Calculated properties

[PET-MAD-S 1.6 (machine-learned potential)] NbMo2 (P-3m1), (10-10) surface, 7.8 Å film: surface formation energy = 3.01 J m⁻²